DFT results

Ga$_2$Al$_2$GeO$_8$ in Cm, -1% [001] uniaxial strain; PBEsol; strain energy: 0.854 meV atom⁻¹; uniaxial normal stress (compression negative): -2.417 GPa
CuBiOTe in P4/nmm, under biaxial strain of +1% in the (001) plane, other dimensions fixed; MS2; strain energy: 1.789 meV atom⁻¹; average of the two in-plane principal stresses (tension taken as positive): 2.008 GPa